DFT results

## elementary step Al(C2H5)3Br* → Al(C2H5)3* + Br* on the Al-terminated (110) surface of γ-TiAl
rev-vdW-DF2 results
r(Al···Br) of the scissile bond in the transition structure: 3.40 Å
TS imaginary mode frequency with a frozen slab (absolute value): 42 1/cm
net Bader charge of the adsorbate at the transition state: -0.88 e
E_ZPE(TS) − E_ZPE(IS): 0.00 eV

## elementary step *Al(CH3CH(CH2)CH3)2Br → *Al(CH3CH(CH2)CH3)2 + *Br over the Al-terminated Al3Ta (110) facet
rev-vdW-DF2 results
r(Al···Br) of the scissile bond in the transition structure: 5.46 Å
TS imaginary mode frequency with a frozen slab (absolute value): 17 1/cm
net Bader charge of the adsorbate at the transition state: -1.10 e
E_ZPE(TS) − E_ZPE(IS): -0.03 eV

## *AlBr2Cl → *AlBrCl + *Br on Al3Ti(110) (Al-terminated)
rev-vdW-DF2 results
r(Al···Br) of the scissile bond in the transition structure: 3.06 Å
TS imaginary mode frequency with a frozen slab (absolute value): 47 1/cm
net Bader charge of the adsorbate at the transition state: -1.40 e
E_ZPE(TS) − E_ZPE(IS): -0.01 eV